First-principles data

When LaGa2Al (space group Cmcm) is calculated with r²SCAN, the average Bader charge of La is 1.36 e, the average Bader charge of Ga is -0.84 e and the average Bader charge of Al is 0.32 e.

When Y3ScSb4 (space group P2/c) is calculated with r2SCAN+rVV10, the average Bader charge of Y is 1.73 e, the average Bader charge of Sc is 1.61 e and the average Bader charge of Sb is -1.70 e.

We ran r²SCAN on ThCr2Si2-type PrCo2Si2 and found that its average Bader charge of Pr is 1.56 e, its average Bader charge of Co is -0.54 e and its average Bader charge of Si is -0.24 e.

When SrGeTeO6 (space group P-31c) is calculated with r²SCAN, the average Bader charge of Sr is 1.72 e, the average Bader charge of Ge is 2.53 e, the average Bader charge of Te is 3.42 e and the average Bader charge of O is -1.28 e.

We ran r²SCAN on CuMn10N8 (space group C2/m) and found that its average Bader charge of Cu is 0.46 e, its average Bader charge of Mn is 1.21 e and its average Bader charge of N is -1.57 e.

When Sc2FeB6 (space group Pbam) is calculated with r²SCAN, the average Bader charge of Sc is 1.66 e, the average Bader charge of Fe is 0.37 e and the average Bader charge of B is -0.61 e.

We ran r2SCAN+rVV10 on Tl2RhCl6 (space group R-3) and found that its average Bader charge of Tl is 0.83 e, its average Bader charge of Rh is 1.11 e and its average Bader charge of Cl is -0.46 e.

We ran r²SCAN on Mg2Co3Ni (space group R-3m) and found that its average Bader charge of Mg is 1.58 e, its average Bader charge of Co is -0.73 e and its average Bader charge of Ni is -0.98 e.

We ran r²SCAN on Ag5GaAl (space group Cmcm) and found that its average Bader charge of Ag is -0.31 e, its average Bader charge of Ga is 0.31 e and its average Bader charge of Al is 1.22 e.

When HfVCl6 (space group P-31c) is calculated with r2SCAN+U+rVV10, the average Bader charge of Hf is 2.49 e, the average Bader charge of V is 1.45 e and the average Bader charge of Cl is -0.66 e.

We ran r²SCAN on Li6Sr3Pb5 (space group Immm) and found that its average Bader charge of Li is 0.85 e, its average Bader charge of Sr is 1.32 e and its average Bader charge of Pb is -1.81 e.

We ran r²SCAN on Cs3PtO4 (space group I4/mmm) and found that its average Bader charge of Cs is 0.86 e, its average Bader charge of Pt is 1.38 e and its average Bader charge of O is -0.99 e.

When Rh2TeSeBr2 (space group Cm) is calculated with r2SCAN+rVV10, the average Bader charge of Rh is 0.26 e, the average Bader charge of Te is 0.38 e, the average Bader charge of Se is -0.11 e and the average Bader charge of Br is -0.39 e.

When BaZrO3 (space group Imma) is calculated with r²SCAN, the average Bader charge of Ba is 1.58 e, the average Bader charge of Zr is 2.64 e and the average Bader charge of O is -1.41 e.

We ran r2SCAN+U on BaV8O16 (space group P-1) and found that its average Bader charge of Ba is 1.72 e, its average Bader charge of V is 2.16 e and its average Bader charge of O is -1.19 e.

We ran r2SCAN+rVV10 on Ba2AgZrTe5 (space group Cmc2_1) and found that its average Bader charge of Ag is 0.01 e, its average Bader charge of Ba is 1.38 e, its average Bader charge of Zr is 1.81 e and its average Bader charge of Te is -0.92 e.